[r2SCAN+rVV10] polar orthorhombic (Pca21) ZrO₂ with N on 3.12% of the anion sites and F on 3.12% of the anion sites, stress-free, Zr32O60N2F2 cell, lowest unconstrained path found for polarization reversal in 32 formula units (remark: not checked against measurements; its saddle is one of uniform reversal): activation barrier for ferroelectric switching = 42.9 meV per formula unit
[HSE06 on r2SCAN+rVV10 geometries] Pca2₁ ZrO₂ with 6.25% Mg on cation sites, compensated by vacancies on 3.12% of O sites, (001) film at +2% biaxial strain, one quasi-random Zr30Mg2O62 cell, uniform polarization reversal with the polar and spacer layers swapping roles (remark: not checked against measurements; the path passes a structure below both polar states): activation barrier for ferroelectric switching = 18.5 meV per formula unit
[DFT-r2SCAN] Pca2₁ Hf₀.₅Zr₀.₅O₂ with 3.12% Sr on cation sites, compensated by vacancies on 1.56% of O sites, (111) film at +2% biaxial strain, one quasi-random Zr16Hf15SrO63 cell, uniform polarization reversal with oxygen crossing the cation planes, through Pbcm (remark: not checked against measurements): activation barrier for ferroelectric switching = 164.6 meV per formula unit, relative energy of the reversed state (initial state = 0, dopants not redistributed) = -0.5 meV per formula unit, Ps = ΔP/2 along the c axis = 70.6 μC/cm2
[DFT-r2SCAN] Pca2₁ Hf₀.₇₅Zr₀.₂₅O₂ with 6.25% Ge on the cation sites, stress-free, one quasi-random Hf23Zr7Ge2O64 cell, uniform polarization reversal with oxygen crossing the cation planes, through Pbcm (remark: not checked against measurements): activation barrier for ferroelectric switching = 184.1 meV per formula unit, relative energy of the reversed state (initial state = 0, dopants not redistributed) = -0.2 meV per formula unit, Ps = ΔP/2 along the c axis = 79.3 μC/cm2
[r2SCAN+rVV10] polar orthorhombic (Pca21) ZrO2 with Gd on 12.5% of the cation sites and compensating vacancies on 3.12% of the O sites, (001) film at +2% biaxial strain, one quasi-random Zr28Gd4O62 cell, uniform polarization reversal with the polar and spacer layers swapping roles (remark: not checked against measurements; a more distorted form of the stress-free polar phase is lower): activation barrier for ferroelectric switching = 19.1 meV per formula unit, relative energy of the reversed state (initial state = 0, dopants not redistributed) = 16.8 meV per formula unit, Ps = ΔP/2 along the c axis = 37.3 μC/cm2
[r2SCAN+rVV10] polar orthorhombic (Pca21) ZrO2 with Mg on 3.12% of the cation sites and Mo on 3.12% of the cation sites, stress-free, one quasi-random Zr30MgMoO64 cell, uniform polarization reversal with oxygen crossing the cation planes, through Pbcm (remark: not checked against measurements): activation barrier for ferroelectric switching = 125.1 meV per formula unit, relative energy of the reversed state (initial state = 0, dopants not redistributed) = -1.5 meV per formula unit, Ps = ΔP/2 along the c axis = 68.1 μC/cm2
[r2SCAN+rVV10] Mg-Hf co-doped wurtzite GaN with 16.7% Mg and 16.7% Hf on the cation sites, (0001) film at -2% biaxial strain, one quasi-random Ga32Mg8Hf8N48 cell, uniform polarization reversal through the layered hexagonal structure (remark: not checked against measurements): activation barrier for ferroelectric switching = 462.4 meV per formula unit, relative energy of the reversed state (initial state = 0, dopants not redistributed) = -1.3 meV per formula unit, Ps = ΔP/2 along the c axis = 130.4 μC/cm2
[DFT (LDA)] polar orthorhombic (Pca21) Hf0.5Zr0.5O2 with Zn on 3.12% of the cation sites and compensating vacancies on 1.56% of the O sites, (111) film at +2% biaxial strain, one quasi-random Zr16Hf15ZnO63 cell, lowest unconstrained path found for polarization reversal in 32 formula units (remark: not checked against measurements): activation barrier for ferroelectric switching = 17.0 meV per formula unit
[DFT-r2SCAN] wurtzite GaN with Ca on 16.7% of the cation sites and Sn on 16.7% of the cation sites, stress-free, one quasi-random Ga32Ca8Sn8N48 cell, uniform polarization reversal through the layered hexagonal structure (remark: not checked against measurements): activation barrier for ferroelectric switching = 325.8 meV per formula unit, relative energy of the reversed state (initial state = 0, dopants not redistributed) = -1.9 meV per formula unit, Ps = ΔP/2 along the c axis = 119.1 μC/cm2
[HSE06 on r2SCAN+rVV10 geometries] Mg-Ge co-doped wurtzite AlN with 12.5% Mg and 12.5% Ge on the cation sites, stress-free, one quasi-random Al36Mg6Ge6N48 cell, uniform polarization reversal through the layered hexagonal structure (remark: not checked against measurements): activation barrier for ferroelectric switching = 234.9 meV per formula unit
[HSE06 on r2SCAN+rVV10 geometries] Pca2₁ Hf₀.₅Zr₀.₅O₂ with 6.25% Mg on cation sites, compensated by vacancies on 3.12% of O sites, (111) film at +2% biaxial strain, one quasi-random Hf15Zr15Mg2O62 cell, uniform polarization reversal with the polar and spacer layers swapping roles (remark: not checked against measurements): activation barrier for ferroelectric switching = 38.3 meV per formula unit
[DFT (LDA)] Mg-Ge co-doped wurtzite GaN with 4.17% Mg and 4.17% Ge on the cation sites, stress-free, one quasi-random Ga44Mg2Ge2N48 cell, lowest unconstrained path found for polarization reversal in 48 formula units (remark: not checked against measurements): activation barrier for ferroelectric switching = 115.8 meV per formula unit
[HSE06 on r2SCAN+rVV10 geometries] Pca2₁ Hf₀.₅Zr₀.₅O₂ with 6.25% Sr on cation sites, compensated by vacancies on 3.12% of O sites, (111) film at +2% biaxial strain, one quasi-random Hf15Zr15Sr2O62 cell, uniform polarization reversal with oxygen crossing the cation planes, through Pbcm (remark: not checked against measurements): activation barrier for ferroelectric switching = 161.3 meV per formula unit
[r2SCAN+rVV10] polar orthorhombic (Pca21) ZrO2 with Ge on 3.12% of the cation sites and Sn on 3.12% of the cation sites, stress-free, one quasi-random Zr30GeSnO64 cell, lowest unconstrained path found for polarization reversal in 32 formula units (remark: not checked against measurements): activation barrier for ferroelectric switching = 14.5 meV per formula unit
[HSE06 on r2SCAN+rVV10 geometries] polar orthorhombic (Pca21) HfO2 with Ba on 3.12% of the cation sites and Nb on 6.25% of the cation sites, stress-free, one quasi-random Hf29Nb2BaO64 cell, lowest unconstrained path found for polarization reversal in 32 formula units (remark: not checked against measurements; the saddle is unconfirmed): activation barrier for ferroelectric switching = 43.0 meV per formula unit
[r2SCAN+rVV10] wurtzite GaN with Zn on 8.33% of the cation sites and Ti on 8.33% of the cation sites, (0001) film at +2% biaxial strain, one quasi-random Ga40Zn4Ti4N48 cell, uniform polarization reversal through the layered hexagonal structure (remark: not checked against measurements): activation barrier for ferroelectric switching = 371.2 meV per formula unit, relative energy of the reversed state (initial state = 0, dopants not redistributed) = 1.1 meV per formula unit, Ps = ΔP/2 along the c axis = 124.1 μC/cm2
[DFT-r2SCAN] La,W-codoped polar orthorhombic Hf₀.₅Zr₀.₅O₂ (Pca2₁) with 12.5% La and 6.25% W on the cation sites, stress-free, one quasi-random Hf13Zr13La4W2O64 cell, lowest unconstrained path found for polarization reversal in 32 formula units (remark: not checked against measurements; the path passes a structure below both polar states): activation barrier for ferroelectric switching = 2.1 meV per formula unit
[r2SCAN+rVV10] polar orthorhombic (Pca21) Hf0.5Zr0.5O2 with Ti on 12.5% of the cation sites, (111) film at 0% biaxial strain, one quasi-random Hf14Zr14Ti4O64 cell, uniform polarization reversal with oxygen crossing the cation planes, through Pbcm (remark: not checked against measurements): activation barrier for ferroelectric switching = 121.3 meV per formula unit, relative energy of the reversed state (initial state = 0, dopants not redistributed) = 0.9 meV per formula unit, Ps = ΔP/2 along the c axis = 69.8 μC/cm2, spontaneous polarisation normal to the film surface, Ps,⊥ = 40.7 μC/cm2
[DFT-r2SCAN] wz-GaN with a cation-site In concentration of 16.7%, (0001) film at +1% biaxial strain, one quasi-random Ga40In8N48 cell, uniform polarization reversal through the layered hexagonal structure (remark: not checked against measurements): activation barrier for ferroelectric switching = 498.4 meV per formula unit, relative energy of the reversed state (initial state = 0, dopants not redistributed) = 0.1 meV per formula unit, Ps = ΔP/2 along the c axis = 124.3 μC/cm2
[DFT (LDA)] Pca2₁ Hf₀.₇₅Zr₀.₂₅O₂ with 3.12% Ca on cation sites, compensated by vacancies on 1.56% of O sites, stress-free, one quasi-random Hf23Zr8CaO63 cell, uniform polarization reversal through the tetragonal structure (remark: not checked against measurements): activation barrier for ferroelectric switching = 51.0 meV per formula unit, relative energy of the reversed state (initial state = 0, dopants not redistributed) = 15.4 meV per formula unit, Ps = ΔP/2 along the c axis = 52.0 μC/cm2
[HSE06 on r2SCAN+rVV10 geometries] wz-ZnO with a cation-site Mn concentration of 25%, stress-free, one quasi-random Zn36Mn12O48 cell, lowest unconstrained path found for polarization reversal in 48 formula units (remark: not checked against measurements; an electronic state is unsure; a structure has almost no gap, so the k-mesh may be too coarse): activation barrier for ferroelectric switching = 53.1 meV per formula unit
[DFT-r2SCAN] Zn-Hf co-doped wurtzite AlN with 16.7% Zn and 16.7% Hf on the cation sites, (0001) film at +3% biaxial strain, one quasi-random Al32Zn8Hf8N48 cell, uniform polarization reversal through the layered hexagonal structure (remark: not checked against measurements): activation barrier for ferroelectric switching = 156.1 meV per formula unit, relative energy of the reversed state (initial state = 0, dopants not redistributed) = -6.8 meV per formula unit, Ps = ΔP/2 along the c axis = 103.4 μC/cm2
[DFT-PBEsol] Mg-W co-doped wurtzite GaN with 37.5% Mg and 12.5% W on the cation sites, stress-free, one quasi-random Ga24Mg18W6N48 cell, uniform polarization reversal through the layered hexagonal structure (remark: not checked against measurements; an electronic state is unsure): activation barrier for ferroelectric switching = 107.8 meV per formula unit, relative energy of the reversed state (initial state = 0, dopants not redistributed) = 16.7 meV per formula unit
[r2SCAN+rVV10] Pca2₁ ZrO₂ with 6.25% Lu on cation sites, compensated by vacancies on 1.56% of O sites, (001) film at 0% biaxial strain, one quasi-random Zr30Lu2O63 cell, uniform polarization reversal through the tetragonal structure (remark: not checked against measurements): activation barrier for ferroelectric switching = 31.6 meV per formula unit, relative energy of the reversed state (initial state = 0, dopants not redistributed) = 8.9 meV per formula unit, Ps = ΔP/2 along the c axis = 48.9 μC/cm2